{"formula": "monoclinic Pb2Mn3(HPO4)2(PO4)2", "sg": "P2_1/c, No. 14", "xc": "r²SCAN+U", "NN H–O separation [Å]": 1.05, "NN P–O separation [Å]": 1.52, "NN Mn–O separation [Å]": 2.10, "NN Pb–O separation [Å]": 2.49}
{"formula": "rhombohedral Y4CuAg2Zn", "sg": "R-3m, No. 166", "xc": "DFT-r2SCAN", "enthalpy of formation [eV per atom]": -0.30}
{"formula": "monoclinic ZnH4C4O4", "sg": "C2/c, No. 15", "xc": "DFT-r2SCAN", "bulk modulus B [GPa]": 15}
{"formula": "monoclinic KNd2NbO6", "sg": "C2/m, No. 12", "xc": "DFT-r2SCAN", "hole effective mass along b [m_0]": 1.5, "m* of holes at 4° from the normal to (100) [m_0]": 2.3, "effective mass of holes at 4° to the c-axis [m_0]": 15}
{"formula": "orthorhombic CsRb2GaBi2", "sg": "Ibam, No. 72", "xc": "r²SCAN+rVV10", "Cs 5p orbital occupancy per atom": 6.0, "normalized first moment of the occupied Cs 5p projected density of states about the VBM [eV]": -10.18, "Rb 4p orbital occupancy per atom": 6.0, "normalized first moment of the occupied Rb 4p projected density of states about the VBM [eV]": -12.23, "Ga 4s orbital occupancy per atom": 1.2, "normalized first moment of the occupied Ga 4s projected density of states about the VBM [eV]": -5.68}
{"formula": "monoclinic Ba2ZnO3", "sg": "C2/c, No. 15", "xc": "r²SCAN shifted to the HSE06 gap", "absorption threshold for vertical transitions at α = 1 μm⁻¹ [eV]": 4.52, "calculated absorption onset relative to the band gap [eV]": 0.11, "absorption threshold for vertical transitions at α = 10 μm⁻¹ [eV]": 5.25, "optical absorption coefficient for vertical transitions at a wavelength of 589 nm [per μm]": 0.00, "ideal PCE at 0.5 μm absorber thickness (direct transitions only) [%]": 0.0}
{"formula": "UPuFeIr", "sg": "F-43m", "xc": "DFT-r2SCAN", "Pu 5f orbital occupancy per atom": 5.4, "barycentre of the filled part of the Pu 5f band referenced to the Fermi energy [eV]": -1.05, "Fe 3d orbital occupancy per atom": 6.5, "barycentre of the filled part of the Fe 3d band referenced to the Fermi energy [eV]": -2.90, "Ir 5d orbital occupancy per atom": 7.6, "barycentre of the filled part of the Ir 5d band referenced to the Fermi energy [eV]": -3.27}
{"formula": "orthorhombic Ni5Pt6P", "sg": "Immm, No. 71", "xc": "DFT-r2SCAN", "Pt-projected spin moment magnitude from a calculation with spin-orbit coupling [Bohr magnetons]": 0.21, "total spin moment M_spin with spin–orbit coupling (SOC) [μB per formula unit]": 5.50}
{"formula": "orthorhombic CaYCu4", "sg": "Immm, No. 71", "xc": "DFT-r2SCAN", "G [GPa]": 20.4, "Young's modulus of elasticity [GPa]": 55.9, "Poisson's coefficient ν": 0.37, "density ρ [g/cm³]": 5.65, "bulk modulus of elasticity [GPa]": 68.5, "A^U": 0.30}
{"formula": "Ba4Sn3O10", "sg": "Cmce", "xc": "DFT-r2SCAN", "bulk modulus B [GPa]": 90}
{"formula": "orthorhombic V5Mo", "sg": "Cmmm, No. 65", "xc": "DFT-r2SCAN", "remark": "metallic, and in good metals electrons carry most of the heat", "electronic contribution to the thermal conductivity at 300 K (Wiedemann–Franz law) [W/mK]": 28, "Pugh ratio (K/G)": 3.58, "compressional wave velocity [km/s]": 5.72, "transverse elastic wave velocity v_t [km/s]": 2.58, "average sound velocity [km/s]": 2.91, "Debye temperature θ_D [K]": 362, "theoretical minimum κ_L [W/mK]": 1.1}
{"formula": "triclinic C28H30N4NiO8", "sg": "P-1, No. 2", "xc": "r²SCAN+rVV10", "NN H–O separation [Å]": 0.97, "NN N–H separation [Å]": 1.02, "NN H–C separation [Å]": 1.08, "NN C–O separation [Å]": 1.25, "NN N–C separation [Å]": 1.33, "d_NN(C–C) [Å]": 1.38}
{"formula": "garnet Li3Nd3W2O12", "xc": "DFT-r2SCAN", "principal EFG component V_zz at the Li site [×10²¹ V/m²]": 0.035, "asymmetry parameter η of the Li EFG tensor": 0.00, "Li quadrupolar coupling constant C_Q (absolute value) [MHz]": 0.033, "position of the highest-frequency peak in the lithium NQR spectrum [MHz]": 0.017, "principal EFG component V_zz at the W site [×10²¹ V/m²]": -16.1, "asymmetry parameter η of the W EFG tensor": 0.00}
{"formula": "LiFeAlF6", "sg": "P42nm", "xc": "DFT-HSE06", "maximum absolute site-projected moment within Fe spheres [Bohr magnetons]": 3.48}
{"formula": "orthorhombic YAgSnS4", "sg": "Imma, No. 74", "xc": "DFT-r2SCAN", "S 3p orbital occupancy per atom": 4.7, "normalized first moment of the occupied S 3p projected density of states about the VBM [eV]": -2.41}
{"formula": "Sc2TaRh5B2", "sg": "P4/mbm", "xc": "DFT-r2SCAN", "absorptive part of the interband relative permittivity at 0.5 eV": 39, "absorptive part of the interband relative permittivity at 0.75 eV": 31, "absorptive part of the interband relative permittivity at 1 eV": 27, "absorptive part of the interband relative permittivity at 1.25 eV": 21, "absorptive part of the interband relative permittivity at 1.5 eV": 16, "absorptive part of the interband relative permittivity at 2 eV": 18}
{"formula": "Cs2PaF7", "sg": "C2/c", "xc": "DFT-r2SCAN", "density of states effective mass for electrons [m_0]": 30, "N_C (300 K) [cm^-3]": 4.1e+21, "splitting between the lowest and second-lowest conduction bands [eV]": 0.00, "m_h [m_0]": 6.1, "m*_DOS,h [m_0]": 5.4, "effective density of states in the valence band at 300 K [cm^-3]": 3.2e+20}
{"formula": "monoclinic SrNiGe", "sg": "C2/m, No. 12", "xc": "DFT-r2SCAN", "G [GPa]": 27.2, "Young's modulus of elasticity [GPa]": 69.3, "Poisson's coefficient ν": 0.27, "density ρ [g/cm³]": 5.36, "bulk modulus of elasticity [GPa]": 49.0, "A^U": 1.8}
{"formula": "monoclinic Na4CdGe2Se6", "sg": "C2, No. 5", "xc": "r²SCAN shifted to the HSE06 gap", "refractive index extrapolated to infinite wavelength": 2.36, "ε_inf": 5.57, "index of refraction n for 589 nm light": 2.53, "optical birefringence (λ → ∞)": 0.132, "birefringence Δn at 589 nm": 0.143, "V_d": 9.3}
{"formula": "orthorhombic BaPd5Ge3", "sg": "Cmcm, No. 63", "xc": "DFT-r2SCAN", "volume per atom [Å³ per atom]": 18.8}
{"formula": "hexagonal BaAgAs", "sg": "P-6m2, No. 187", "xc": "r²SCAN+rVV10", "Ba 5p orbital occupancy per atom": 6.0, "barycentre of the filled part of the Ba 5p band referenced to the Fermi energy [eV]": -14.01, "Ag 4d orbital occupancy per atom": 9.8, "barycentre of the filled part of the Ag 4d band referenced to the Fermi energy [eV]": -5.34, "As 4s orbital occupancy per atom": 1.8, "barycentre of the filled part of the As 4s band referenced to the Fermi energy [eV]": -10.81}
{"formula": "tetragonal CaNi4Sn2", "sg": "I4/mcm, No. 140", "xc": "DFT-r2SCAN", "absorptive part of the interband relative permittivity at 0.5 eV": 69, "absorptive part of the interband relative permittivity at 0.75 eV": 40, "absorptive part of the interband relative permittivity at 1 eV": 30, "absorptive part of the interband relative permittivity at 1.25 eV": 22, "absorptive part of the interband relative permittivity at 1.5 eV": 16, "absorptive part of the interband relative permittivity at 2 eV": 9.0}
{"formula": "VNi5Rh6", "sg": "Immm", "xc": "DFT-r2SCAN", "net spin moment [Bohr magnetons per atom]": 0.59}
{"formula": "monoclinic SrNiHfS3", "sg": "P2_1/m, No. 11", "xc": "DFT-r2SCAN", "volume per atom [Å³ per atom]": 20.0}